First-principles data

Compound, Symmetry, System, Method, Remark, Result
Hf₂MoPt, No. 123, -, rSCAN, -, density of states within about 0.2 eV of the Fermi level 0.663 states/eV per atom; mean Fermi velocity 4.263 10⁵ m/s
K₂ScTlCl₆, No. 146, R3 order with 20% unlike pairs, HSE06, -, computed band gap 5.03 eV
Sc2O2Se, Immm, -, MACE-MPA-0 (machine-learned potential), -, volume 17.0 Å³/atom
Mn7In2O6, C2/m, -, r2SCAN+rVV10, -, density of states within about 0.4 eV of the Fermi level 0.378 states/eV per atom; spin polarisation near the Fermi level 42.80 %; largest spin moment on one atom 4.050 μB
Pb₂Hf₂ZrO₈, No. 12, at 10 GPa, PET-OMat-S (machine-learned potential), -, volume 14.6 Å³/atom
LiLaAu₂Zn₂, No. 12, -, SevenNet-l3i5 (machine-learned potential), without LO-TO splitting, highest zone-center phonon 222 cm-1
carbonyl sulphide, No. 160, -1% biaxial strain in the (10-10) plane, rev-vdW-DF2, -, "mean in-plane stress, positive in tension -0.254 GPa"
LiTiPtGa, No. 216, -, PBEsol, -, median energy of the optical transitions 2.447 eV
TiPdSi₂, No. 123, +2% biaxial strain in the (001) plane, PBEsol, -, "density of states within about 0.2 eV of the Fermi level 0.486 states/eV per atom; energy relative to the unstrained cell 6.829 meV/atom; mean in-plane stress, positive in tension 3.639 GPa"
Ca₂AgCuS₂F₂, No. 115, -, rSCAN, -, computed smallest direct gap 1.649 eV
Mg₂ZnAl, No. 6, -, PBEsol, -, volume 18.5 Å³/atom
Hf₄Zr₂CoBi₂, No. 38, -, PBEsol, -, lowest optical phonon at the zone centre (negative if imaginary) 68.09 cm⁻¹